Computed values

crystal; symmetry; system; method; remark; result
trigonal In2GaAlP4 (11-20) surface; P3m1, #156; 4.0-Å-thick slab; PET-OMat-S (machine-learned potential); -; E_surf 0.48 J m-2
monoclinic Mn2Fe2Co (100) surface; C2/m, #12; 11.5-Å-thick slab; PBEsol; -; net magnetic moment μ 2.00 μ_B/atom
orthorhombic GaAl2N3; Cmc2_1, #36; -; MACE-MPA-0 (machine-learned potential); -; V/N 11.0 Å^3/atom
monoclinic Ge3Si7; Cm, #8; carbon-on-germanium substitution (site 2 of 2), 1-in-9 replacement; PBEsol; doubtful: it includes the strain energy of another functional's geometry; ΔE_sub 1.17 eV